Ba2SrSnSe4 (space group P2/m), (001) surface, ending in half a plane of BaSn over 2 Se, from the bulk band edges by HSE06 => ionisation energy 3.39 eV